Calculated properties

Calculations on H2S adsorbed on Cl-terminated Si(111), with one Cl on each top Si atom (coverage 0.87 × 10¹⁴ cm⁻², molecular state) with r²SCAN+rVV10 yield a deformation energy of the substrate of 0.00 eV, an adsorbate distortion energy of 0.00 eV, an adsorbate-surface interaction energy E_int at the adsorbed geometry of -0.15 eV, a nonlocal vdW term of the adsorption energy of -0.09 eV, an adsorption ΔZPE of 0.03 eV and a maximum harmonic frequency of the adsorbate of 2705 cm-1.